Calculations on a film, in (100) orientation, of iridium oxide (about 11 Å thick, with S for the outermost O) with RPBE yield a vacuum work function of 5.26 eV.

With rev-vdW-DF2, we obtain for a two-dimensional structure of HfSnSe4 (P2/m, monoclinic) (3 layers) a vacuum work function of 6.03 eV.